- Ag1 In1 S1 Te1 (space group Cc): GGA-PBEsol calculated direct gap E$_g$,dir 0.160 eV
- F6 Ni1 W1 (space group R$\bar{3}$): PBEsol0 calculated direct gap E$_g$,dir 2.793 eV, largest local spin magnetic moment μ$_{spin}$ 1.777 μB
- Pt1 Rb2 Se2 (space group Immm), (100) in-plane biaxial strain of +3.6%: LDA calculated direct gap E$_g$,dir 1.356 eV
- F2 La1 Lu3 N2 Se2 (space group Cm): HSE calculated direct gap E$_g$,dir 2.757 eV
- ordered CdSnP$_{1.5}$Sb$_{0.5}$ (space group C2), (010) in-plane biaxial strain of +1.5%: HSE calculated direct gap E$_g$,dir 0.682 eV
- GaN (space group P42/mnm): HSE calculated direct gap E$_g$,dir 3.193 eV; vs experimental value: GaN (wurtzite, P63mc): band gap = 3.39 eV (298 K)
- KZrPO5 (space group C2/c): HSE calculated direct gap E$_g$,dir 5.647 eV
- Zn2GaPN4 (space group I-4), +1% biaxial strain in the (001) plane: r²SCAN calculated direct gap E$_g$,dir 3.341 eV
- InGa2N3 (space group P3m1), -1.2% biaxial strain in the (0001) plane: GLLB-SC calculated direct gap E$_g$,dir 1.214 eV
- As4 Ga5 In2 P3 (space group R3m): r2SCAN+D4 calculated direct gap E$_g$,dir 0.955 eV
- Cd1 O4 Sc2 (space group R3m), at the lattice parameters of Sc$_2$ZnO$_4$: PBEsol0 calculated direct gap E$_g$,dir 4.659 eV
- O2 S1 (space group P2$_1$2$_1$2$_1$), at a pressure of 2 GPa: HSE06+D3(BJ) calculated direct gap E$_g$,dir 4.330 eV